{"formula": "Ba on InAlAs2(110)", "xc": "r2SCAN", "γ_int [J/m2]": -1.93}
{"formula": "ZrGa2 on 6H-SiC(000-1)", "xc": "r2SCAN", "γ_int [J/m2]": 1.97}